First-principles data

- dissociation of adsorbed SiH2OCH3 into adsorbed CH3O and SiH2 on Si-terminated ZrSi2(021) (lattice parameters c < a < b): rev-vdW-DF2 (remark: this method missed its lab check) activation barrier from the adsorbed reactant 0.69 eV
- clean NiAl(110), N atom (in H7NSi3; bonded to 3 Si, and to Al of the surface) of reacted trisilylamine (split into H7NSi3 (on Al and Ni) and 2 × H (on Ni)), θ = 1.08 nm⁻²: RPBE ΔSCF on r2SCAN+rVV10 geometries (remark: not checked against measurements; other products may be lower) core-level N 1s binding-energy shift (relative to N bonded to 3 Si in gaseous SiH3(NSi2H6), after adding the adsorbate-free surface's work function) -1.45 eV
- pristine ruthenium (0001) substrate, reacted GaEt3 (split into C2H5Ga (on Ru) and 2 × C2H5 (on Ru)), θ = 0.99 nm⁻²: r2SCAN on r2SCAN+rVV10 geometries (remark: other products may be lower) work function with the adsorbate 3.96 eV
- elemental tantalum (Ta) (Im-3m, cubic), pure shear stress on the (110) plane in the [1-11] direction: r²SCAN strain normal to the plane (at 1.4% shear strain) 0.0 %, strain normal to the plane (at 3.5% shear strain) 0.0 %, strain normal to the plane (at 7% shear strain) 0.1 %, strain normal to the plane (at 10.5% shear strain) 0.0 %, strain normal to the plane (at 11.4% shear strain) -0.2 %
- B-ditantalum pentoxide, substitutional Mo on the Ta site: DD-RSH-CAM (remark: less sure for a partly filled d or f shell; a charge may not be stable) transition level above valence band (0/-1) 3.85 eV, transition level below conduction band (0/-1) 1.81 eV, transition level above valence band (-1/-2) 4.09 eV, transition level below conduction band (-1/-2) 1.57 eV
- gas-phase dissociation Ti(SiMe3)Cl3 → TiCl3 + SiMe3: B2GP-PLYP-D3(BJ)//ωB97X-D3(BJ) (remark: not checked against measurements) bond dissociation energy at 0 K 2.09 eV
- intermediate of the gas-phase ligand exchange Ru(EtCp)2 + AlCl3 → Ru(EtCp)Cl + Al(EtCp)Cl2, S = 0, new bonds formed and old bonds not yet broken: r2SCAN-D4//ωB97X-D3(BJ) (remark: not checked against measurements) enthalpy at 298 K relative to the separated reactants 28.4 kJ/mol
- bare Cu(111) vs. hydroxylated monoclinic ZrO2(-111) (4.5 bridging OH nm⁻²), initial uptake of HfCl4 after the inhibitor ethanol (100 Pa; a layer with a one-molecule gap in each cell wherever it stays), gas-phase precursor at a pressure of 10 Pa: transition-state theory on rev-vdW-DF2//r2SCAN+rVV10 (no better than guessing on published processes) (remark: this method missed its lab check on sticking probabilities; first steps on ideal surfaces, not a film's selectivity; the limits are for a further step that takes 1 s or no time; this approach missed its lab check on selectivity; uptake on ZrO2 may be too high) lower limit of log10 of the uptake rate on Cu(111) over that on ZrO2 (150 °C) -8.8, lower limit of log10 of the uptake rate on Cu(111) over that on ZrO2 (250 °C) -10.2, lower limit of log10 of the uptake rate on Cu(111) over that on ZrO2 (350 °C) -11.1, upper limit of log10 of the uptake rate on Cu(111) over that on ZrO2 (150 °C) 0.0, upper limit of log10 of the uptake rate on Cu(111) over that on ZrO2 (250 °C) 0.0, upper limit of log10 of the uptake rate on Cu(111) over that on ZrO2 (350 °C) -0.1